Calculated properties

compound & symmetry & case & method & result \\
\hline
ZrTiMo & Imma & (001) surface & r2SCAN meta-GGA & work function 3.60 eV \\
(0 0 1) InAsO$_3$ surface & Pnma & - & band alignment in G0W0 (on r²SCAN's bands) & G₀W₀ ionization energy (IE) of the lowest-energy facet 7.21 eV; electron affinity χ of the lowest-energy surface from G_0W_0 3.26 eV \\